Simulation summary

niobium (Nb) in Im-3m, freestanding 0.66 nm thick membrane with (100) surface orientation, made, conduction along [001] at 300 K, 4 atomic planes thick; RPBE on rescaled r2SCAN geometries (remark: not checked against measurements; functionals differ widely on its moments); ballistic conductance per unit width 9.39 G₀/nm; G_ballistic/A 1.09 ×10¹⁵ S/m²; specific ballistic conductance (G/A) divided by its bulk value 0.575; electrical conductivity normalized to the bulk value for the same constant relaxation time 0.371; majority-spin fraction of the ballistic conductance 56 %